Calculated properties

HF-dosed m-HfO2(-111), initially clean, at an uptake of 3.1 HF nm⁻², cell area 1.31 nm²
functional: RPBE//r2SCAN+rVV10
remark: a rebuilt layer, which a real surface needn't reach
ΔV_vac relative to the unmodified surface, referenced to the bulk-like potential in the slab interior: 0.38 eV